a free-standing (100) film of 6 cation layers cut from polar orthorhombic (Pca21) Hf0.5Zr0.5O2 (polar axis c, Hf and Zr in alternate planes, at -1.5% biaxial strain, bare) was studied in one-shot HSE06 on r2SCAN+rVV10 orbitals and geometries (remark: not checked against measurements), where its surface formation energy (mean of both faces, relative to the equally strained crystal) equals 1.46 J m⁻², its relative energy (unstrained monoclinic P21/c bulk taken as zero) equals 464.8 meV per cation and its energy of the equally strained parent crystal relative to the unstrained bulk monoclinic (P21/c) phase equals 88.0 meV per cation.
a free-standing (001) film of 3 cation layers cut from polar orthorhombic (Pca21) HfO2 (polar axis c, with 1 × (OH⁻ added on the positive face and H⁺ added on the negative face) per 26 Å² cell) was studied in PBEsol on r2SCAN+rVV10 geometries (remark: not checked against measurements), where its surface formation energy (mean of both faces, relative to the crystal and free H2O at 0 K) equals 1.25 J m⁻², its energy with respect to the bulk monoclinic (P21/c) phase and isolated H2O at 0 K equals 744.2 meV per cation, its ΔE_bulk of the parent phase relative to the m-phase (P21/c) equals 60.0 meV per cation and its E(products) − E(reactants) per pair of charges put on the faces when the bare slab takes up H2O equals -3.436 eV.
Within r2SCAN on r2SCAN+rVV10 geometries, a freestanding (001)-oriented ZrO2 thin film 6 cation layers thick, cut from the ferroelectric orthorhombic Pca2_1 phase (polarization along c, 1 F⁻ adsorbed on the positive surface and 1 O replaced by F on the negative surface per 27 Å² cell) (remark: not checked against measurements) is found to have a surface formation energy (mean of both faces, relative to the crystal and free HF and H2O at 0 K) of 0.99 J m⁻², an E − E_ref (ref.: bulk monoclinic P21/c with isolated HF and H2O at 0 K) of 325.4 meV per cation, a ΔE_bulk of the parent phase relative to the m-phase (P21/c) of 50.0 meV per cation and a vacuum level offset ΔE_vac (positive polar face minus negative polar face) of -1.08 eV.
Within RPBE//rev-vdW-DF2, a (103)-oriented Al3Nb surface (#139) (outer planes as cut: Al/Nb/Al/Al at depths of 0.0/0.6/1.2/1.7 Å, axes: 3.8 × 3.8 × 8.6 Å) (remark: not checked against measurements) is found to have a surface formation energy (at mid-range chemical potentials) of 2.40 J m⁻².
Within PBEsol on r2SCAN+rVV10 geometries, a substrate-free TiO2 film (tetragonal rutile, P42/mnm) with (110) orientation and 4 layers of cations (double-sided adsorption, 2 H2O per side per (2×1) cell of 38 Å²) (remark: the same calculation in r2SCAN+rVV10 missed its lab check) is found to have a surface formation energy (mean of both faces, relative to the crystal and free H2O at 0 K) of -0.29 J m⁻² and a reaction energy per H2O taken up by the bare film (negative if exothermic) of -0.976 eV.
a (012)-oriented Ni2Si surface (#62) (outer planes as cut: Ni/Ni/Si/Si at depths of 0.0/0.1/0.3/0.5 Å, axes: 5.0 × 3.7 × 7.0 Å) was studied in RPBE//rev-vdW-DF2 (remark: not checked against measurements), where its surface formation energy equals 1.71 J m⁻².
Within PBEsol on r2SCAN+rVV10 geometries, a free-standing (001) film of 6 cation layers cut from β (C2/m) Ga2O3 (indexed on a 12.2 × 3.0 × 5.8 Å cell, 2×1 cell, with 1 × (O replaced by 2 Cl) on each face per 37 Å² cell) (remark: not checked against measurements) is found to have a surface formation energy (mean of both faces, relative to the crystal and free HCl and H2O at 0 K) of 0.64 J m⁻², an energy relative to the bulk β (C2/m) phase and free HCl and H2O at 0 K of 124.5 meV per cation, a reaction energy ΔE_r of the pristine film with HCl, releasing H2O, per O replaced by 2 Cl (negative if favourable) of -1.802 eV and an absolute value of the vacuum-level discontinuity across the film of 0.00 eV.
a free-standing (101) film of 6 cation layers cut from rutile (P42/mnm) GeO2 (bare) was studied in PBEsol on r2SCAN+rVV10 geometries (remark: not checked against measurements), where its surface formation energy (mean of both faces) equals 1.61 J m⁻², its energy with the rutile-structured bulk (P42/mnm) taken as zero equals 387.3 meV per cation and its absolute value of the vacuum-level discontinuity across the film equals 0.01 eV.
an unsupported w-ZnO(10-10) film (P6_3mc, 5 cation layers) (before adsorption) was studied in PBEsol on r2SCAN+rVV10 geometries (remark: not checked against measurements), where its surface formation energy (mean of both faces) equals 1.00 J m⁻², its ΔE vs. bulk WZ (P63mc) equals 209.7 meV per cation and its absolute value of the vacuum-level discontinuity across the film equals 0.01 eV.
a (210)-oriented NiSi2 surface (#225) (outer planes as cut: Ni/Si2/Ni/Si2 at depths of 0.0/0.6/1.2/1.8 Å) was studied in RPBE//rev-vdW-DF2 (remark: not checked against measurements), where its surface formation energy (at mid-range chemical potentials) equals 1.19 J m⁻².
Within one-shot HSE06 on r2SCAN+rVV10 orbitals and geometries, a (001) slab in vacuum with 6 cation layers cleaved from bulk θ-Al2O3 (space group C2/m) (Miller indices referred to a 11.8 × 2.9 × 5.6 Å cell, 2×1 surface cell, 2 NH3 adsorbed per 34 Å² cell on each surface) (remark: not checked against measurements) is found to have a surface formation energy (mean of both faces, relative to the crystal and free NH3 at 0 K) of 0.54 J m⁻², a formation energy from bulk corundum (α, R-3c) and free NH3 molecules at 0 K of 140.7 meV per cation, an energy of the crystal that it was cut from relative to the bulk α (corundum, R-3c) phase of 45.1 meV per cation and a reaction energy per NH3 taken up by the bare film (negative if exothermic) of -1.934 eV.
Within one-shot HSE06 on r2SCAN+rVV10 orbitals and geometries, a substrate-free SnO2 film (tetragonal rutile, P42/mnm) with (101) orientation and 6 layers of cations (adsorbate density 3 HF/27 Å² on each face) (remark: not checked against measurements) is found to have a surface formation energy (mean of both faces, relative to the crystal and free HF at 0 K) of -0.87 J m⁻², a total energy referenced to the bulk P42/mnm rutile phase and isolated HF molecules (T = 0 K) of -246.5 meV per cation and a reaction energy per HF taken up by the bare film (negative if exothermic) of -1.421 eV.